Crystal & Space group & Method & Result \\
\hline
intermetallic LaCuAl₄ & #63 & DFT-r2SCAN & CIELAB lightness 84; a* coordinate in CIELAB color space 0.00; b* coordinate in CIELAB colour space -1; CIE 1976 a,b chroma 1 \\
iron pyroborate & #2 & r2SCAN+U & hole effective mass along a 4.6 m_0 \\